First-principles data

Q: What does PBEsol give for the (010) surface of SrCaGa2 (Amm2) (8.2 Å film)?
A: The WF is 2.80 eV.

Task: estimate the r2SCAN+D3(BJ) result for a two-dimensional (2D) nanosheet of MoCu2Br6 (R-3) (2 layers thick).
Answer: WF 5.99 eV

Task: estimate the PBEsol result for a thin film exposing the (010) face of SnZn5Sc6 (thickness ≈ 7 Å, indexed as {110} in the underlying cubic cell).
Answer: WF 3.88 eV

Q: What does PBEsol give for the (11-20) surface of ScSe (P63/mmc) (7.5 Å film)?
A: The WF is 3.31 eV.

Task: estimate the r2SCAN result for Cu4PdY5 (101) (P4/mmm) (10.1 Å thick layer).
Answer: WF 3.47 eV

Task: estimate the LDA result for a thin film exposing the (10-10) face of Al6Cu3Sr2 (slab thickness of about 13 Å, indexed in the ordered cell, Cu atoms nearest the surface replaced with Au).
Answer: WF 3.54 eV

Task: estimate the r2SCAN+SOC result for the (110) surface of PdCuZnAl (F-43m) (10.6 Å film).
Answer: WF 4.81 eV

Q: What does PBEsol give for a (100) film of Sc4TiAs5 (about 8 Å thick ({310} on the underlying cubic axes))?
A: The WF is 4.10 eV.

Q: What does PBEsol give for the (001) surface of Ta2Pd (Fmmm) (12.8 Å film)?
A: The WF is 5.07 eV.

Task: estimate the HSE06 result for Te substituting for Se (next to 1 Nb and 2 Zr) in a sheet of Zr2NbSe6 (1 in 18).
Answer: WF 5.11 eV

Q: What does HISS give for a (100) film of Rh6CoPt2 (about 11 Å thick (on the ordered crystal's own axes), with Ir for the outermost Rh) (remark: doubtful)?
A: The WF is 4.79 eV.

Q: What does SCAN+rVV10 give for a thin film exposing the (10-10) face of Cu2ScMg (thickness ≈ 11 Å, indices referred to the ordered cell)?
A: The WF is 3.82 eV.

Q: What does HSE06 give for Fe7Si (100) (I4/mmm) (5.9 Å thick layer)?
A: The WF is 4.81 eV.

Task: estimate the PBEsol result for the point defect Br_{S} in a sheet of HfSTe (12.5% Br substitution).
Answer: WF 4.73 eV

Q: What does HSE06 give for InAgBa4 (101) (P4/mmm) (7.9 Å thick layer)?
A: The WF is 2.37 eV.

Q: What does PBEsol give for a thin film exposing the (001) face of Zr2Sc2N3 (slab thickness of about 11 Å, indexed in the ordered cell, Zr atoms nearest the surface replaced with Hf)?
A: The WF is 3.65 eV.

Q: What does PBEsol give for a thin film exposing the (101) face of Ga2ZrSc2 (slab thickness of about 12 Å, indexed in the ordered cell, Ga atoms nearest the surface replaced with In)?
A: The WF is 3.56 eV.

Task: estimate the HISS result for AgCoZr4 (101) (P4/mcc) (6.2 Å thick layer).
Answer: WF 3.37 eV

Q: What does MS-PBEl give for TaMoTiC3 (010) (C2/m) (9.3 Å thick layer)?
A: The WF is 3.91 eV.

Task: estimate the SG4 result for In2PtRhBa (100) (P4/nmm) (9.3 Å thick layer).
Answer: WF 3.41 eV

Q: What does HSEsol+SOC give for a (11-20) film of Y2PtTe (about 10 Å thick (on the ordered crystal's own axes), with Ir for the outermost Pt)?
A: The WF is 3.57 eV.

Task: estimate the N12 result for a (10-10) film of ZrNi2Si (about 10 Å thick (on the ordered crystal's own axes), with Pd for the outermost Ni).
Answer: WF 3.38 eV

Q: What does r2SCAN+rVV10 give for the point defect Cl_{Te} (next to 2 Mn and 1 Ti) in a sheet of MnTi2Te6 (substituted fraction x = 1/18)?
A: The WF is 5.12 eV.

Q: What does PBEsol give for a (010) film of OsTe2 (about 13 Å thick)?
A: The WF is 4.74 eV.